Simulation summary

* B<sub>5</sub>N<sub>2</sub>P<sub>2</sub>As (I-4m2), at 7.5 GPa: PET-OMat-S (machine-learned potential) mean atomic volume 9.4 Å^3/atom
* Ba<sub>2</sub>HfPtO<sub>6</sub> (Fm-3m): MACE-MPA-0 (machine-learned potential) mean atomic volume 14.1 Å^3/atom
* BaCa<sub>2</sub>Br<sub>6</sub> (P-31m), -1.2% uniaxial strain along [0001]: HSE06 theoretical bandgap 5.87 eV
* NaAgS (P-6m2): HSE06 theoretical E<sub>g</sub> (direct) 0.887 eV
* Pd<sub>5</sub>Al<sub>7</sub> (I4mm): SG4 ΔH<sub>f</sub> -0.63 eV per atom
* Al<sub>2</sub>Ir (C2/m): r2SCAN+SOC ΔH<sub>f</sub> -0.58 eV per atom
* Ir<sub>2</sub>Si<sub>3</sub> (P-3m1): HSE06 mean atomic volume 14.4 Å^3/atom
* CsNbOBrCl<sub>3</sub> (P1): r²SCAN ΔH<sub>f</sub> -2.01 eV per atom